Crystal & Symmetry & Case & Method & Remark & Result \\
\hline
YCu4Zn2 & I4/mmm & +1.5% biaxial strain in the (001) plane & DFT-PBEsol & without LO-TO splitting & highest-frequency Γ mode without LO–TO splitting 280 cm^-1 \\
hexagonal Mg$_{3}$CuGa$_{3}$Ge$_{2}$ & P$\bar{6}$2m & - & r²SCAN+SOC & - & density of states within about 0.2 eV of the Fermi energy 0.255 states/eV per atom \\
triclinic Zr$_{5}$Sn$_{3}$O$_{16}$ & P1 & - & DFT-r2SCAN & - & relative permittivity ε$_{r}$ (electronic contribution, averaged over directions) 4.953; orientationally averaged refractive index in the long-wavelength limit 2.226 \\
orthorhombic GaAlNAs & P222$_{1}$ & - & DFT-PBEsol & without LO-TO splitting & highest-frequency Γ mode without LO–TO splitting 537 cm^-1 \\
tetragonal In$_{5}$GaS$_{8}$ & I$\bar{4}$ & +2% uniaxial strain along [110] & DFT-PBEsol & - & average volume per atom 23 Å3/atom \\
monoclinic NbNiPt & C2/c & +3% biaxial strain in the (001) plane & DFT-r2SCAN & - & lowest ω$_{opt}$(Γ) (< 0 if imaginary) 82.79 cm^-1 \\
rhombohedral MoNi$_{4}$ & R$\bar{3}$m & - & PBEsol+SOC & - & largest single-site spin moment (m$_{max}$) 0.535 μB; highest atom-resolved orbital moment m$_{L}$ in absolute value 0.046 μB \\
triclinic ZnCdAl$_{2}$Br$_{8}$ & P1 & on the lattice of ZnCdAl2Cl8 & optB88-vdW & - & theoretical electronic band gap 2.8 eV \\
monoclinic LaY$_{2}$Rh$_{3}$C$_{6}$ & C2 & - & SevenNet-l3i5 (machine-learned potential) & - & E$_{f}$ -0.4 eV/atom \\
Cs2SrZn2Se3S & Cm & - & DFT-r2SCAN & - & average volume per atom 31 Å3/atom \\
rhombohedral CoNi$_{3}$ & R$\bar{3}$m & - & PET-OMat-S (machine-learned potential) & - & average volume per atom 11 Å3/atom \\
PtAu2In & I-4m2 & - & DFT-PBEsol & - & density of states within about 0.2 eV of the Fermi energy 0.318 states/eV per atom; avg. Fermi velocity v$_{F}$ 9.077 10⁵ m/s; G$_{H}$ 28.25 GPa; aggregate Young's modulus Y (VRH) 80.34 GPa; stiffness matrix element C11 198.7 GPa; stiffness matrix element C12 173.0 GPa \\
tetragonal LiAlSnS$_{4}$ & I$\bar{4}$ & - & DFT-r2SCAN & - & average volume per atom 23 Å3/atom \\
cubic CaH$_{2}$ & Fm$\bar{3}$m & - & SCAN+rVV10 & - & relative energy vs. the Pnma polymorph 31.93 meV atom⁻¹ \\
trigonal MgHg$_{2}$STe$_{2}$ & P3m1 & - & r²SCAN+SOC & doubtful: it includes the strain energy of another functional's geometry & E$_{f}$ -0.6 eV/atom \\
rhombohedral In$_{3}$Te$_{4}$ & R$\bar{3}$m & +1.5% uniaxial strain along [1-100], other dimensions held & r²SCAN+D3(BJ) & - & mean NN distance 2.937 angstrom; minimum distance from In to its nearest neighbors 2.870 angstrom; distance from In to its farthest first-shell neighbor 3.269 angstrom \\
trigonal In$_{4}$P$_{2}$AsSb & P3m1 & - & DFT-PBEsol & without LO-TO splitting & highest-frequency Γ mode without LO–TO splitting 310 cm^-1 \\
LuScN2 & P3m1 & - & DFT-PBEsol & - & stiffness matrix element C33 406.2 GPa; stiffness matrix element C44 157.2 GPa; Poisson's ratio ν$_{H}$ in the Hill approximation 0.186; isotropic aggregate V$_{P}$ 6.891 km s⁻¹; transverse wave speed c$_{T}$ in a polycrystalline solid 4.278 km s⁻¹; Debye temperature derived from elastic moduli 612.3 K \\
trigonal Sn$_{3}$S$_{5}$Se & P31m & - & rVV10 & - & electron band mass 0.36 m_0 \\
triclinic Cs$_{2}$Hg$_{3}$Ti$_{2}$S$_{8}$ & P$\bar{1}$ & - & DFT-PBEsol & - & G$_{H}$ 8.27 GPa; aggregate Young's modulus Y (VRH) 21.30 GPa; Poisson's ratio ν$_{H}$ in the Hill approximation 0.287; isotropic aggregate V$_{P}$ 2.369 km s⁻¹; transverse wave speed c$_{T}$ in a polycrystalline solid 1.295 km s⁻¹ \\
orthorhombic Nb$_{5}$Mo$_{3}$ & Pmm2 & - & DFT-HSE06 & - & E$_{f}$ -0.1 eV/atom \\
Cd2Mg2S3Se & Pmm2 & at 1 GPa & DFT-PBEsol & - & average volume per atom 24 Å3/atom \\
trigonal Hf$_{2}$S$_{2}$SeTe & P3m1 & - & rev-vdW-DF2 & - & average volume per atom 24 Å3/atom \\
trigonal LaYGa$_{2}$Ge$_{2}$ & P$\bar{3}$m1 & - & HSEsol & - & theoretical electronic band gap 0.0 eV \\
tetragonal ScHfSn & P4/nmm & - & HSEsol+SOC & - & average volume per atom 23 Å3/atom \\
rhombohedral NbV$_{2}$C$_{2}$ & R$\bar{3}$m & - & r²SCAN-L & - & E$_{f}$ -0.6 eV/atom \\
double perovskite Cs$_{2}$NaLuBr$_{6}$ & - & - & RS-DDH & - & theoretical minimum vertical band gap 6.747 eV \\
tetragonal AgCu$_{2}$Al$_{4}$ & I4/mmm & on the lattice of RhCu2Al4 & MS1 & - & density of states within about 0.2 eV of the Fermi energy 0.271 states/eV per atom \\
Ge2Sb2Se5 & R3m & - & rev-vdW-DF2 & - & average volume per atom 27 Å3/atom \\
orthorhombic MoNi & Pmma & +6.75% shear strain between [001] and [100] & DFT-r2SCAN & - & density of states within about 0.2 eV of the Fermi energy 0.859 states/eV per atom; avg. Fermi velocity v$_{F}$ 3.311 10⁵ m/s; total energy per atom referenced to zero strain 19.78 meV atom⁻¹; τ 7.006 GPa \\
hexagonal Sc$_{3}$CoAl$_{3}$SiGe & P$\bar{6}$ & - & SCAN & - & theoretical electronic band gap 0.0 eV \\
monoclinic SrCa$_{4}$O$_{5}$ & C2/m & +1.6% biaxial strain in the (001) plane, other dimensions held & DFT-r2SCAN & - & ε$_{s}$ 17 \\